DFT results

Q: What does DFT-r2SCAN give for KAu4 (space group Cmcm, #63)?
A: The energy of formation is -0.15 eV per atom.

Task: estimate the DD-r2SCANH result for Si3O4F4 (space group C2).
Answer: excess of the least direct gap over the band gap by DD-r2SCANH 0.13 eV

Task: estimate the DFT-HSE06 result for ilmenite-type zinc metagermanate (space group R-3, #148).
Answer: theoretical least direct gap 4.62 eV

Q: What does r2SCAN+rVV10 give for KInP2 (space group C2221, #20)?
A: The net moment is 0.00 μB per atom.

Q: What does DFT-r2SCAN give for NiMnSe2 (space group P-3m1)?
A: The net moment is 0.75 μB per atom.

Task: estimate the DFT-r2SCAN result for sulfur tetrachloride (space group I-43m, #217).
Answer: net moment 0.00 μB per atom

Q: What does DFT-r2SCAN give for SrBeSi (space group P63/mmc, #194)?
A: The shear modulus is 50 GPa and the Young's modulus is 118 GPa.

Task: estimate the HSEsol result for LiSrAs (space group P-6m2, #187).
Answer: theoretical band gap 1.18 eV